Calculated properties

Q: What does DFT-HSE06 give for hexagonal Ba$_{3}$KSb$_{2}$BO$_{3}$ in P$\bar{6}$m2?
A: The volume is 27.1 Å³ per atom.

Q: What does G0W0 from r2SCAN give for monoclinic sodium titanium nitride Na$_{2}$TiN$_{2}$ in C2/c?
A: The computed least direct gap by G0W0 with spin-orbit coupling is 3.56 eV and the computed excess of the least direct gap over the band gap by G0W0 with spin-orbit coupling is 0.24 eV.